DFT results

Task: estimate the r2SCAN result for tetragonal Nb4AlSb2 [I4/mcm, #140].
Answer: heat of formation -0.40 eV per atom

Task: estimate the r2SCAN+rVV10 shifted to the HSE06 gap result for tetragonal KLiHgTe2 [I-4m2, #119].
Answer: long-wavelength refractive index 2.70, clamped-ion dielectric permittivity ε(∞) 7.28, real refractive index (589 nm) 3.16, Δn(λ → ∞) 0.160, birefringence value (Δn) at λ = 589 nm 0.023 and direct absorption onset at α = 1 μm⁻¹ 1.42 eV

Task: estimate the r2SCAN result for orthorhombic RuRh3Al4 [Pmmm, #47].
Answer: mean interband ε″ (800–2500 nm) 19

Task: estimate the r2SCAN result for Ag2ZnBi [P4/mmm].
Answer: unscreened free-electron (Drude) plasma energy 6.92 eV, lowest unscreened intraband plasma energy over electric-field directions 6.60 eV, lowest volume plasmon energy Ep 11.67 eV, localised surface plasmon Q factor (−ε1/ε2) for 633 nm light 0.70, fraction of incident sunlight absorbed by an opaque specimen 24 % and fraction of daylight transmitted by a 10-nm-thick film 16 %